| crystal | symmetry | method | remark | result |
|---|---|---|---|---|
| Co3Ni5 | P2/m | DFT-HSE06 | doubtful: the cell isn't fully relaxed | density of states N(E) averaged over approximately EF ± 0.4 eV 0.338 states/eV per atom; spin polarization P close to the Fermi level -39.62 %; maximum spin magnetic moment on a single atom 2.180 μ_B |
| SrBe2P2 | I4/mmm | DFT-PBEsol | doubtful | directionally averaged hole effective mass (harmonic mean) 0.189 mₑ |
| MoAu2 | Fd-3m | DFT (LDA) | - | cell volume per atom 17.0 Å³/atom |
| In2Al5As5Bi2 | R3m | DFT-PBEsol | - | minimum optical phonon frequency ω_min at the Γ point (imaginary modes negative) 22.94 1/cm; orientation-averaged phonon thermal conductivity at 300 K 7.917 W/(m·K); κL perpendicular to c at 300 K 9.717 W/(m·K); c-axis κ_lat at 300 K 4.317 W/(m·K); Tr(κL)/3 at 300 K with zero isotopic mass variance 7.919 W/(m·K) |